When ordered Al0.75In0.25Sb (space group No. 221) is calculated with PET-OMat-S (machine-learned potential) (remark: doubtful: the cell and its end members may not have kept one structure), the ΔH_mix relative to InSb (Fm-3m) and AlSb (Fm-3m) is 33.48 meV/atom.